crystal; symmetry; case; method; remark; result
Ca3Au4; R-3; r2SCAN structure; LAK; -; "ballistic-limit conductance per cross-sectional area, current crossing the (0001) plane 0.340 ×10¹⁵ S/m²; ballistic-limit conductance per cross-sectional area, current crossing the (10-10) plane 0.316 ×10¹⁵ S/m²; ballistic-limit conductance per cross-sectional area, current crossing the (11-20) plane 0.314 ×10¹⁵ S/m²; ballistic-limit conductance per cross-sectional area, current crossing the (10-11) plane 0.343 ×10¹⁵ S/m²"
a-Si3N4 surface at coverages of 4.3 nm⁻² for NH2 and 4.3 nm⁻² for NH; -; "C atom (bonded to 3 H and N; one of 8 alike) of intact adsorbed Mo(NMe2)4, coverage 0.86 per nm²"; r2SCAN ΔSCF on r2SCAN+rVV10 geometries; "its lab check passed, but had no case like this; one small patch, and a learned potential made the glass; the surface is metastable, as it has a lower form; partly dissociated, with a bond stretched by over 18%; a bond of the surface opens"; C 1s binding energy (referenced to the vacuum level of the adsorbate-free surface, calibrated to one measured line) 289.96 eV
the gas-phase dissociation Hf(OH) → Hf + OH; -; -; CCSD(T)//ωB97X-D3(BJ); "not checked against measurements; an atom's spin-orbit lowering may be too small"; 0 K bond dissociation energy 5.74 eV
NiAl(110) (clean surface); -; "C atom (in C3NiO3; bonded to O and Ni) of reacted Ni(CO)4 (split into C3NiO3 (on Al and Ni) and CO (on Ni)), coverage 1.08 per nm²"; PBEsol ΔSCF on r2SCAN+rVV10 geometries; "not checked against measurements; other products may be lower"; XPS chemical shift of C 1s vs. C bonded to O and Ni in the free Ni(CO)4 molecule, corrected by adding the adsorbate-free surface's work function -3.02 eV
InGaZnO4 (amorphous, quench rate = 3 K/ps); -; "H atom (no metal; nearest O at 2.88 and 2.93 Å; H at 0.767 Å) at an O vacancy holding two H (charge +1; as H2; the missing O was bonded to 1 In, 1 Ga and 1 Zn; nearest metals In at 2.1 Å, Zn at 2.4 Å, Zn at 2.9 Å, Ga at 3.0 Å and Ga at 3.2 Å)"; r2SCAN meta-GGA; "a learned potential made the glass; it may ionize in a larger cell; this form is never the stable one in HSE06"; s contribution to the local spin moment in the PAW sphere -0.007 electrons
added Mo atom in organosilicate glass (SiCOH), methyl-to-silicon ratio 2:3; -; mean over cells' lowest sites; PBEsol on r2SCAN geometries; "not checked against measurements; the glass is a bond-switching model"; "(2+/1+) charge transition level above the VBM 1.49 eV; (1+/0) charge transition level above the VBM 3.33 eV"
hydroxylated α-cristobalite SiO2(101) (4.9 OH/nm², single silanols); -; etch step (*O)3SiF + HF(g) + MeOH(g) → (*O)2SiF2 + *OH + CH3OH(g) (HF breaking the Si-O back bond, with MeOH as the proton's relay), 1.63 nm² cell; RPBE//r2SCAN+rVV10; not checked against measurements; "simultaneous adsorption energy of both reactant molecules (below zero when bound) -0.78 eV; energy of the separated products relative to the separated reactants 0.52 eV; reaction energy ΔE at the most favourable site found (isolated reactants to isolated products) -0.07 eV; reaction energy from separated reactants to adsorbed products 0.43 eV"
hydroxylated m-ZrO2(-111), bridging OH coverage 4.5 nm⁻²; -; "reaction Zr(NMe2)4 → Zr(NMe2)3* + NMe2* (Zr(NMe2)4 = tetrakis(dimethylamido)zirconium) at a full inhibitor layer of (dimethylamino)trimethylsilane (bound by SiMe3(NMe2) + H* → SiC3H9* + C2H7N; 3.0 per nm²), less one molecule per cell,, 1.33 nm² cell"; optB88-vdW//r2SCAN+rVV10; "not checked against measurements; from a constrained structure, not a true saddle; other bonds change too"; "transition-state level, with the zero of energy at the separated reactants -0.43 eV; transition-state energy relative to the adsorbed state 0.80 eV; change in transition-state energy due to the inhibitor (inhibited − uninhibited, most favorable site on each) 1.01 eV"
(0001) surface of ruthenium with every fcc hollow occupied by one hydrogen atom; -; "C atom (in C9H24NO3Si, which has no bond to the surface; bonded to 2 H, O and C; 3.9 Å above the adsorbate-free surface's top heavy atom) of reacted (3-aminopropyl)triethoxysilane (turned into C9H24NO3Si (with H from the slab, with no bond to the surface)), coverage 0.63 per nm²"; r2SCAN ΔSCF on r2SCAN+rVV10 geometries; "not checked against measurements; other products may be lower; the hole is probably overscreened in this small cell"; "core-level C 1s binding-energy shift (relative to C bonded to 2 H, O and C in gaseous APTES, after adding the adsorbate-free surface's work function) -0.30 eV; final-state (screening) part of the C 1s shift (relative to C bonded to 2 H, O and C in gaseous APTES, after adding the adsorbate-free surface's work function) -1.45 eV"
a single Co adatom on one layer of pseudomorphic Ta on Mo(110); -; -; DFT (PBEsol); "the same calculation in r2SCAN+rVV10 missed its lab check on metal adatoms; functionals disagree on its spin; the added element's arrangement is assumed"; Ead, free-atom reference (negative for exothermic adsorption) -5.453 eV
gas-phase dissociation Si(O)MeF → Si(O)Me + F; -; -; PBE0-D3(BJ)//ωB97X-D3(BJ); not checked against measurements; 0 K bond dissociation energy 6.21 eV
diamond cubic Si; Fd-3m; silicon vacancy paired with a silicon vacancy (V(Si)–V(Si)), charge +1, spin 1/2, about C2h symmetry, nucleus: Si with 3 Si at 2.33 to 2.34 Å, with the most spin, mean of 2 alike; DD-PBE0 on HSE06 geometries; "the ground state is unsure; not the lowest state that a search found"; net unpaired spin inside the atomic Voronoi polyhedron 0.311 electrons
RuAl; Pm-3m; substitutional iron impurity at the aluminum site (Fe(Al)); r2SCAN meta-GGA; not checked against measurements; "formation energy above that of the most favorable Fe site, at the Ru-rich extreme where the formation energy of a native defect falls to zero 0.00 eV; formation energy above that of the most favorable Fe site, at the Al-rich extreme where the formation energy of a native defect falls to zero 0.81 eV; relative formation energy of Fe (most stable site = 0) at chemical potentials midway between the two limits 0.00 eV"
SiI3OH surface species on tetragonal MoSi2(110) with Mo and Si in the outermost layer; -; -; rev-vdW-DF2; this method missed its lab check on binding energies; "harmonic Gibbs free energy of adsorption at 10 Pa and 200 °C -1.59 eV; harmonic Gibbs free energy of adsorption at 10 Pa and 300 °C -1.31 eV; harmonic Gibbs free energy of adsorption at 10 Pa and 400 °C -1.03 eV"
near-interface Si dangling bond with one O and two Si back-bonds at SiO2-covered Si0.75Ge0.25(001) strained to Si; -; 0.7 Å into the Si0.75Ge0.25 from interface 2, total charge +1, reaction: among the atoms of Si-H + H on an anion, a step that breaks O-H and forms H-H; r2SCAN meta-GGA; "one path at one site in one model; a more direct path may be much lower; the H2 is bound to the site; the same calculation in HSE06 missed its lab check"; "forward reaction barrier 0.14 eV; reverse activation energy 0.06 eV"
amorphous In-Zn oxide (In:Zn = 1:1); -; "Zn atom (bonded to 4 O; 2.74 Å from the defect) at interstitial H (charge -1; as a hydroxyl; nearest metals In at 2.6 Å, In at 2.6 Å, Zn at 2.7 Å, In at 2.7 Å and Zn at 2.7 Å)"; r2SCAN meta-GGA; "such values missed their lab check; a learned potential made the glass; the structure isn't a minimum in HSE06; it may ionize in a larger cell; metals trap two of the electrons, and in HSE06 such forms are almost never as stable as charge +1; includes a lasting rearrangement of the glass"; "C_Q (e²qQ/h) of ⁶⁷Zn 18.9 MHz; quadrupolar asymmetry parameter ηQ 0.54"